gaseous Ga(MeCp) by ωB97M-V//PBE0-D3(BJ) => ground-state spin multiplicity 1
in-layer H interstitial defect in free-standing ML 2H-MoTe2 by dielectric-dependent range-separated hybrid r²SCAN => most stable charge with Fermi level in mid gap 1 e, highest stable charge 1 e, lowest stable charge -1 e
SiHCl3 on a tetragonal MoSi2(110) surface terminated by both Mo and Si atoms by rev-vdW-DF2 (remark: this method missed its lab check) => adsorption energy (negative if bound) -1.82 eV, formation energy (against HCl(g), SiH4(g) and H2(g)) -4.24 eV
formation of the F⁺ fragment ion from gaseous TaH2F⁺ by neutral loss of TaH2 by ωB97M-V//ωB97X-D3(BJ) (remark: not checked against measurements; a ground state's spin is unsure) => dissociation energy at 0 K 16.43 eV
gas-phase dissociation Mo(NMe2)3 → Mo(NMe2)2 + NMe2 by PBE0-D3(BJ)//ωB97X-D3(BJ) (remark: not checked against measurements) => bond dissociation energy at 0 K 3.07 eV
a-Ta2O5 with a surface OH coverage of 4.7 per nm², reaction C4H9S* + H2 → BuSH + H* at a full inhibitor layer of butanethiol (bound by BuSH + OH* → C4H9S* + H2O; 3.1 per nm²), 1.27 nm² of surface per supercell by HSE06-D3(BJ)//r²SCAN+rVV10 (remark: r2SCAN+rVV10 missed its lab check on layers' densities and losses; one patch of a glass that a learned potential made; the slab has a lower form) => activation barrier (from the adsorbed state) 1.23 eV, transition-state energy (relative to the separated reactants) 1.18 eV, reaction energy (from the separated reactants to the adsorbed products) 0.68 eV, reaction energy (from the separated reactants to the separated products) 1.57 eV, desorption energy of the gaseous product 0.89 eV
otherwise clean In0.5Ga0.5As(110), reaction CH3* + H* → CH4(g) (recombinative desorption) at two bonded surface atoms (Ga-CH3 and As-H), 1.46 nm² cell by ωB97M-V//r²SCAN+rVV10 (remark: not checked against measurements; one random arrangement of the alloy) => reaction energy (to the separated products) -0.17 eV, reaction energy (to the adsorbed products, before desorption) -0.37 eV, desorption energy of the gaseous product 0.20 eV
gas-phase ion-pair formation e⁻ + nPrNH2 → NH2CH2CH2⁺ (rearranged) + CH3⁻ + e⁻, parent molecule: propylamine by B2GP-PLYP-D3(BJ)//ωB97X-D3(BJ) (remark: not checked against measurements) => thermochemical threshold energy at 0 K 8.93 eV
amorphous SiOCN with 11% H (modelled as Si40O40N18C10H14), reaction Si-C + H2 → Si-H + H-C of one molecule with one Si-C bond, at one 1.98 Å bond picked for a low product, with the attacked Si bonded to 3 O and 1 C, and the leaving C to 2 H and 2 Si at angles of 101°, 102° and 140° to the bond by rev-vdW-DF2 on r²SCAN+rVV10 geometries (remark: not checked against measurements; the glass is a bond-switching model) => energy of the molecule beside the bond before it reacts (relative to the free gas and the empty glass) -0.17 eV
α-cristobalite SiO2(101) surface with a single-silanol density of 4.9 nm⁻², reaction O-Hf(C5H5)(NMe2)(OH)* + H2O → O-Hf(C5H5)(OH)2* + HNMe2 (co-reactant's ligand exchange; following O-H* + HfCp(NMe2)3 → O-Hf(C5H5)(NMe2)2* + HNMe2 and then O-Hf(C5H5)(NMe2)2* + H2O → O-Hf(C5H5)(NMe2)(OH)* + HNMe2; the grafted Hf is bonded to one O of the surface), slab model with a 1.63 nm² lateral cell by rev-vdW-DF2//r²SCAN+rVV10 (remark: r2SCAN+rVV10 missed its lab check on barriers) => activation barrier (from the adsorbed state) 0.33 eV, transition-state energy (relative to the separated reactants) -0.37 eV, reverse barrier (from the adsorbed products) 0.86 eV, overall barrier (largest rise from any state to a later one, desorption included) 0.68 eV
HfF4(100) plus one HfF4 unit, ligand transfer F* + Si(CH3)4 → CH3* + SiF(CH3)3, which hands CH3 to the added Hf atom (originally bonded to 6 F), periodic surface cell, 1.52 nm² in area by transition-state theory on r²SCAN+rVV10 (remark: this method missed its lab check on barriers) => log10 of the rate constant of crossing the barrier in s⁻¹ (from the adsorbed state, 150 °C) -4.9, log10 of the rate constant of crossing the barrier in s⁻¹ (from the adsorbed state, 250 °C) -1.6, log10 of the rate constant of crossing the barrier in s⁻¹ (from the adsorbed state, 350 °C) 0.6
CH adsorbed on Ru/Si-terminated CsCl-type RuSi(110) by rev-vdW-DF2 (remark: this method missed its lab check) => formation energy (against CH4(g) and H2(g)) 1.54 eV
gaseous MoOBr, name: bromooxomolybdenum by r²SCAN-D4//ωB97X-D3(BJ) (remark: not checked against measurements) => vertical ionization energy 8.42 eV, adiabatic ionization energy 8.24 eV, vertical electron affinity 1.24 eV
reaction IrO(MeCp)* → IrO* + (MeCp)* on Ir(211) by optB88-vdW//rev-vdW-DF2 (remark: this method puts whole depositions too far uphill) => reaction energy (each species adsorbed separately) -1.02 eV
wurtzite ZnO doped with 50% Mg on the cation sites, with the dopants aligned in continuous columns along the c axis, stress: 0, cell: Zn24Mg24O48, polarization reversal path: lowest found without constraints, formula units switched: 48 by r²SCAN+rVV10 => volume per cation site (at the transition state) 22.71 Å³, c/a ratio (at the transition state) 1.361, theoretical band gap (at the transition state) 2.47 eV
rhombohedral LaAlO3 (R-3c), N on O's site next to a vacancy of La, charge +2, C1 symmetry, local vibrational mode: the highest of 3 found about its light atoms by r2SCAN meta-GGA (remark: its lab check passed, but had no case like this; the structure may be metastable in r2SCAN; further local modes may be missing) => isotope shift of the harmonic wavenumber (¹⁵N in place of ¹⁴N at the defect's N) -22.0 cm-1
amorphous In-Ga-Zn oxide (In:Ga:Zn = 1:1:4), Ga atom (bonded to 4 O at 1.80 to 1.85 Å), defect-free, quenched sample 1 by LAK on r²SCAN geometries (remark: such values missed their lab check; a learned potential made the glass) => quadrupole coupling C_Q of ⁷¹Ga -14.6 MHz
Si, Sc_{i} center, charge +1, spin 1, about C3v symmetry, nucleus: Si with 4 Si at 2.34 to 2.45 Å and 1 Sc at 2.82 Å, 2.82 Å from the atom with the most spin, mean of 3 alike by PBEsol on HSE06 geometries (remark: the ground state is unsure) => net spin on the atom (in its Voronoi cell) 0.087 electrons
wurtzite Al0.67Sc0.33N with Ga on 8.33% of the cation sites, (0001) film at +2% biaxial strain, one quasi-random Al28Sc16Ga4N48 cell by DFT-LDA (remark: not checked against measurements) => static permittivity perpendicular to c (at fixed strain) 10.26, static permittivity along c (at fixed strain) 16.49
amorphous InGaZnO4 quenched at 3 K/ps, O atom (neighbours Ga at 1.88 Å (which has 4 O), Ga at 2.00 Å (5 O), In at 2.18 Å (5 O), In at 2.28 Å (5 O); 2.24 Å from the defect) at an O vacancy (charge 0; the missing O was bonded to 3 In; nearest metals In at 1.7 Å, In at 2.1 Å, In at 2.4 Å, Ga at 2.9 Å and Ga at 3.5 Å) by LAK on r²SCAN geometries (remark: such values missed their lab check; a learned potential made the glass) => quadrupole coupling C_Q of ¹⁷O -2.62 MHz, field-gradient asymmetry η 0.36
gaseous GeCl3(NMe2), name: trichloro(dimethylamino)germane by r²SCAN-D4//ωB97X-D3(BJ) (remark: not checked against measurements) => vertical ionization energy 8.91 eV, adiabatic ionization energy 8.22 eV, adiabatic electron affinity 1.55 eV, anion vertical detachment energy 2.99 eV
HCl on clean anatase TiO2(001), coverage 0.78 per nm², reacted: split into Cl (on Ti) and H (on O), 1 Cl-H bond opened by ωB97M-V//r²SCAN+rVV10 (remark: not checked against measurements; the real surface's reconstruction is left out; other products may be lower) => reactive adsorption energy from the gas (negative if exothermic) -2.22 eV
gaseous InMe2(tBu), name: (tert-butyl)dimethylindium by r²SCAN-D4//ωB97X-D3(BJ) (remark: not checked against measurements) => vertical ionization energy 7.64 eV, adiabatic ionization energy 6.74 eV, adiabatic electron affinity 0.55 eV, anion vertical detachment energy 1.17 eV
amorphous In-Ga-Zn-O (In:Ga:Zn = 10:1:1), O atom (bonded to 4 In at 2.16 to 2.29 Å), undefected host, quenched structure no. 2 by HSE06 on r²SCAN geometries (remark: such values missed their lab check; a learned potential made the glass) => quadrupole coupling C_Q of ¹⁷O -3.54 MHz